Computed values

We ran r²SCAN on MoW3O12 (space group #8) (at 5 GPa) (remark: doubtful) and found that its mean distance to the nearest neighbour is 1.784 Å. We ran rev-vdW-DF2 on ScGe2SbTe5 (space group #156) (+3% biaxial strain in the (0001) plane) and found that its calculated band gap is 0.3 eV.